DFT results

Crystal	Space group	Functional	Result
monoclinic Zn₃Cu₂Pd₂	C2/m	r2SCAN meta-GGA	field gradient Vzz (Pd) 4.03 ×10²¹ V/m²; field gradient's asymmetry (Pd) 0.80; quadrupole coupling size (Pd) 64.3 MHz; highest NQR line (Pd) 17.6 MHz; field gradient Vzz (Cu) -1.87 ×10²¹ V/m²; field gradient's asymmetry (Cu) 0.78
orthorhombic AlNi₁₄Fe	Amm2	r2SCAN meta-GGA	field gradient Vzz (Fe) 1.07 ×10²¹ V/m²; field gradient's asymmetry (Fe) 0.77; field gradient Vzz (Al) -0.18 ×10²¹ V/m²; field gradient's asymmetry (Al) 0.94; quadrupole coupling size (Al) 0.628 MHz; highest NQR line (Al) 0.168 MHz
cubic CrPS	P2₁3	r2SCAN meta-GGA	field gradient Vzz (S) 11.8 ×10²¹ V/m²; field gradient's asymmetry (S) 0.00; quadrupole coupling size (S) 19.8 MHz; highest NQR line (S) 9.88 MHz
Rh2SnSb	Pmc21	r2SCAN meta-GGA	field gradient Vzz (Sn) 9.97 ×10²¹ V/m²; field gradient's asymmetry (Sn) 0.76; field gradient Vzz (Sb) -9.75 ×10²¹ V/m²; field gradient's asymmetry (Sb) 0.90; quadrupole coupling size (Sb) 128 MHz; highest NQR line (Sb) 34.4 MHz